DFT results

According to PET-OMat-S (machine-learned potential), rhombohedral K2Rb2CdP2 in R3m has a bulk modulus of 15 GPa.
According to BEEF-vdW, a rhombohedral La2YSc(11-20) slab in R3m (5.3-Å-thick slab) has a density of states within about 0.2 eV of the Fermi level of 2.161 states/eV per atom.
According to r2SCAN meta-GGA, a neutral vacancy on the Ti sublattice (V_Ti) (next to 1 Al, 1 Nb, 8 Ru and 4 Ti) in orthorhombic Ti3Nb2Ru6Al in Pmm2 (24-site supercell) has a mean outward shift of the defect site's first shell of neighbours of -0.010 Å and a largest shift of a host atom of 0.090 Å.
At the SevenNet-0 (machine-learned potential) level, a beta-AgGaO2(100) slab (13.6-Å-thick slab) shows a surface energy of 0.7 J/m2.
According to r2SCAN+D3(BJ), triclinic Se5S3 in P1 has a shear modulus (Hill average) of 8.68 GPa, a Young's modulus (Hill average) of 21.65 GPa, a highest zone-centre vibration of the computed cell of 419.8 cm⁻¹, an energy of mixing from Se and S in the C2/c structure of 27.25 meV/atom and a Poisson's ratio (Hill average) of 0.247.
According to DFT (PBEsol), neutral interstitial Ar (Ar_i) in rhombohedral H6Cu3NiO6Cl2 in R-3m (36-site supercell) has a largest spin moment on one atom of 1.549 μB.
At the r2SCAN meta-GGA level, a neutral vacancy on the Ir sublattice (V_Ir) in rhombohedral Ru4Ir in R-3m (35-site supercell) shows a density of states within about 0.4 eV of the Fermi level of 1.020 states/eV per atom.
At the HSE06 hybrid DFT level, hexagonal MnFe in P-6m2 shows a density of states within about 0.4 eV of the Fermi level of 0.805 states/eV per atom.
According to MACE-MPA-0 (machine-learned potential), the (110) surface of Ba3LaAg4 in P4/mmm (8.3 Å film) has a surface energy of 0.4 J/m2.
At the r2SCAN meta-GGA level, trigonal Ca3Au2Zn2Sb4 in P-3m1 shows a lattice constant a of 4.587 Å and a lattice constant c of 15.55 Å.
According to OFR2, a monoclinic Ni7In3(100) slab in C2/m (6.5-Å-thick slab) (remark: doubtful: it includes the strain energy of another functional's geometry) has a surface energy of 1.5 J/m2.
At the r2SCAN meta-GGA level, substitutional Li on the Cu site (Li_Cu) (site 2 of 2) in tetragonal PtCu3 in I4/mmm (on 1 of 24 sublattice sites) shows a substitution energy of -0.5 eV.
At the PET-OMat-S (machine-learned potential) level, hexagonal Y3Cu2In3 in P-62m shows an energy of formation of -0.4 eV/atom.
At the DFT-LDA level, substitutional Cd on the Ga site (Cd_Ga) (site 3 of 8) in triclinic ordered GaTe0.5Se0.375S0.125 in P1 (on 1 of 16 sublattice sites) (remark: doubtful) shows a net spin moment of the cell of 0.489 μB and a largest spin moment on one atom of 0.052 μB.
According to vdW-DF, a hexagonal Ni3GeSi(11-20) slab in P-6m2 (9.5-Å-thick slab) has a density of states within about 0.2 eV of the Fermi level of 0.593 states/eV per atom.
According to HISS, a tetragonal La3AuZn2(110) slab in P4/mmm (10.5-Å-thick slab) has a work function of 3.0 eV.
At the r2SCAN+SOC level, a tetragonal Y5Ru4Ga(101) slab in P4/mmm (13.3-Å-thick slab) (remark: doubtful: it includes the strain energy of another functional's geometry) shows a surface energy of 1.8 J/m2.
According to HSE06 hybrid DFT, a neutral vacancy on the Ta sublattice (V_Ta) (site 1 of 2) in hexagonal ordered Ta0.5Nb0.5N in P-62m (36-atom cell, μi = μi(pure element)) (remark: doubtful: it includes the strain energy of another functional's geometry) has a defect formation energy of 4.4 eV.
According to DFT (PBEsol), a triclinic Pd13Sn2(001) slab in P-1 (15.4-Å-thick slab) has a density of states within about 0.2 eV of the Fermi level of 1.089 states/eV per atom.
At the r2SCAN+SOC level, an orthorhombic Hf3P(010) slab in Cmcm (15.4-Å-thick slab) (remark: doubtful: it includes the strain energy of another functional's geometry) shows a surface energy of 2.1 J/m2.
According to r2SCAN meta-GGA, a neutral vacancy on the Co sublattice (V_Co) in tetragonal MnCo2Si in P4/mmm (32-atom cell, μi = μi(pure element)) has a defect formation energy of 1.9 eV.
According to r2SCAN meta-GGA, a (101) slab of W2Mo (~12 Å thick ({310} of the parent cubic lattice), outermost W replaced by V) has a work function of 3.8 eV.
At the HSE06 hybrid DFT level, the (311) surface of L12 CrPt3 in Pm-3m (4.7 Å film) (remark: doubtful: the result may have an error that comes from the set-up or the analysis) shows a largest spin moment on one atom of 3.275 μB.
At the r2SCAN+SOC level, substitutional Sr on the La site (Sr_La) (site 2 of 2) in tetragonal La5GaTe8 in I-4 (on 1 of 10 sublattice sites) (remark: doubtful: it includes the strain energy of another functional's geometry) shows a substitution energy of 1.0 eV.
According to HISS+SOC, a monoclinic CuIn2Sb2(001) slab in P21/c (5.6-Å-thick slab) (remark: doubtful) has a density of states within about 0.2 eV of the Fermi level of 0.205 states/eV per atom.
At the r2SCAN meta-GGA level, a tetragonal Ti2Te(110) slab in I4/mmm (12.3-Å-thick slab) shows a mean distance to the nearest neighbour of 2.784 Å, a distance between the film's outermost nuclei of 10.61 Å and a shortest distance between two atoms of 2.710 Å.
At the PET-OMat-S (machine-learned potential) level, monoclinic Pd2Zn3Al2 in C2/m shows a shear modulus (Hill average) of 41.58 GPa, a Young's modulus (Hill average) of 111.5 GPa, a Poisson's ratio (Hill average) of 0.340, a longitudinal speed of sound in a polycrystal of 4.784 km/s, a transverse speed of sound in a polycrystal of 2.354 km/s and an elastic Debye temperature of 321.7 K.
At the SevenNet-l3i5 (machine-learned potential) level, tetragonal AcLa2O4Br in P4/mmm shows a volume of 21 Å³/atom.
At the PET-MAD-S 1.6 (machine-learned potential) level, La2PtAuGe4 in P-1 shows a transverse speed of sound in a polycrystal of 1.710 km/s and an elastic Debye temperature of 205.1 K.
According to r2SCAN meta-GGA, monoclinic LiVSi2O6 in C2/c has a net moment of 0.2 μB/atom.
According to HSE06 hybrid DFT, substitutional Ir on the Sr site (Ir_Sr) in cubic perovskite SrSiO3 (on 1 of 8 sublattice sites) has a lattice constant a of 3.641 Å, a mean distance from the doped site to its 12 nearest neighbours of 2.566 Å and a change in volume per atom of -0.642 %.
According to HSE06 hybrid DFT, a hexagonal FeGe(10-11) slab in P6/mmm (7.7-Å-thick slab) (remark: doubtful: it includes the strain energy of another functional's geometry) has a surface energy of 1.8 J/m2.